Calculated properties

| crystal | system | functional | remark | result |
|---|---|---|---|---|
| product complex of the gas-phase protolysis Pt(CH2CHCH2)2 + CH3C(O)OH → Pt(CH2CHCH2)(CH3C(O)O) + CH3CHCH2 | multiplicity = 1 | r2SCAN-D4//ωB97X-D3(BJ) | not checked against measurements | H_rel (298 K, separated reactants as zero) -63.2 kJ/mol |
| gas-phase proton-transfer reaction HfCl4 + CH3SH → Hf(CH3S)Cl3 + HCl | - | transition-state theory with Eckart tunneling on r2SCAN-D4//ωB97X-D3(BJ) | the same calculation in ωB97M-V missed its lab check on rates | log10 of the bimolecular rate constant in cm³/(molecule·s) at 100 °C (high-pressure limit) -20.7; log10 of the bimolecular rate constant in cm³/(molecule·s) at 200 °C (high-pressure limit) -19.3; log10 of the bimolecular rate constant in cm³/(molecule·s) at 300 °C (high-pressure limit) -18.3; log10 of the bimolecular rate constant in cm³/(molecule·s) at 400 °C (high-pressure limit) -17.6 |